[HSEsol] SnSi2CGe2 in P3m1, (11-20) surface, 3.8 Å film: ionisation energy = 5.31 eV
[LDA] SnPtSe4 in C2/m, #12, 2D sheet, 2 monolayers: ionisation energy = 5.56 eV